Crystal, Symmetry, Case, Theory, G0W0 quasiparticle band gap including spin-orbit coupling (r2SCAN starting point) [eV], CBM exchange splitting Δex (G₀W₀/r²SCAN + SOC) [eV], Position of the lowest empty d state relative to the CBM from r²SCAN-based G₀W₀ with spin-orbit coupling [eV]
TiV2O4, Fd-3m, start: r²SCAN, spin-polarised G0W0 from r²SCAN (with PBEsol+U's spin-orbit coupling added), 1.38, 0.00, 0.00